With r2SCAN+rVV10, we obtain for MnTbCsS₃ in Cmcm a shear modulus of 21 GPa and a Young's modulus of 52 GPa. With DFT-r2SCAN, we obtain for SnPbO<sub>4</sub> in Pbcn a shear modulus of 67 GPa and a Young's modulus of 176 GPa.